Simulation summary

Crystal & Symmetry & Method & Result \\
\hline
CuAu-ordered InGaSb2 & - & PBEsol & Voigt–Reuss–Hill shear modulus 23.22 GPa; E_Hill 59.72 GPa; C11 79.33 GPa; C12 24.27 GPa; C13 35.73 GPa; C33 68.80 GPa \\
Zr5Sn3 & P63/mcm, No. 193 & PET-OMat-S (machine-learned potential) & Voigt–Reuss–Hill shear modulus 48.15 GPa; E_Hill 124.5 GPa; C11 179.2 GPa; C12 98.22 GPa; C13 40.38 GPa; C33 187.9 GPa \\
Li2ScSbS4 & C2/m, No. 12 & MACE-MPA-0 (machine-learned potential) & Voigt–Reuss–Hill shear modulus 26.82 GPa; E_Hill 68.17 GPa; VRH Poisson's ratio 0.271; longitudinal wave velocity of the polycrystalline aggregate 5.083 km/s; aggregate shear-wave velocity VS 2.849 km/s; elastic-constant Debye temperature TD 351.3 K \\
ScMn6Sn3Si3 & P-6m2, No. 187 & PET-OMat-S (machine-learned potential) & Voigt–Reuss–Hill shear modulus 77.05 GPa; E_Hill 188.6 GPa; C11 227.0 GPa; C12 69.09 GPa; C13 57.75 GPa; C33 204.0 GPa \\
InBa2NbO6 & P4/mmm & SevenNet-0 (machine-learned potential) & Voigt–Reuss–Hill shear modulus 71.04 GPa; E_Hill 179.9 GPa; C11 251.9 GPa; C12 84.35 GPa; C13 74.47 GPa; C33 195.2 GPa \\
MgLiSn & F-43m, No. 216 & PET-OMAD-S (machine-learned potential) & Voigt–Reuss–Hill shear modulus 11.99 GPa; E_Hill 32.32 GPa; C11 51.53 GPa; C12 27.47 GPa; C44 11.96 GPa; VRH Poisson's ratio 0.348 \\
cubic BaCl2 & Fm-3m, No. 225 & LDA & Voigt–Reuss–Hill shear modulus 13.72 GPa; E_Hill 36.99 GPa; VRH Poisson's ratio 0.348; longitudinal wave velocity of the polycrystalline aggregate 3.935 km/s; aggregate shear-wave velocity VS 1.901 km/s \\
Sc6AlB2Sb & P4/mmm, No. 123 & PET-OMAD-S (machine-learned potential) & Voigt–Reuss–Hill shear modulus 67.03 GPa; E_Hill 158.1 GPa; C11 193.0 GPa; C12 26.93 GPa; C13 26.51 GPa; C33 193.3 GPa \\
Sn3Si7 & Imm2, No. 44 & SevenNet-0 (machine-learned potential) & Voigt–Reuss–Hill shear modulus 28.07 GPa; E_Hill 73.57 GPa \\
B2 MgLi & Pm-3m, No. 221 & MACE-MPA-0 (machine-learned potential) & Voigt–Reuss–Hill shear modulus 15.20 GPa; E_Hill 37.70 GPa; C11 32.36 GPa; C12 20.13 GPa; C44 27.48 GPa \\
Bi3Sb2Te5 & R-3m & PET-OMAD-S (machine-learned potential) & Voigt–Reuss–Hill shear modulus 12.27 GPa; E_Hill 33.83 GPa; C11 89.19 GPa; C12 43.02 GPa; C13 46.33 GPa; C33 40.85 GPa \\
rock-salt ScC & - & PET-MAD-S 1.6 (machine-learned potential) & Voigt–Reuss–Hill shear modulus 75.47 GPa; E_Hill 195.4 GPa; C11 311.3 GPa; C12 82.14 GPa; C44 56.71 GPa; VRH Poisson's ratio 0.295 \\